TaFeSe4 (No. 31) / r2SCAN+rVV10 / average Bader volume of Fe: 10.3 Å3 / average Bader volume of Ta: 12.9 Å3 / average Bader volume of Se: 25.6 Å3
K2AsHF6 (No. 1) / DFT-r2SCAN / m_e* (2° from [100]): 0.84 m₀ / effective electron mass along b*: 12 m₀ / electron effective mass m_e* at 20° from the (001) normal: 49 m₀